Simulation summary

At the MS1 level, a neutral calcium-on-lanthanum antisite defect in tetragonal BaCaLa (P4/nmm) (24-atom supercell, referenced to the pure elements) (remark: doubtful: it includes the strain energy of another functional's geometry) shows a formation energy E_f of 0.23 eV.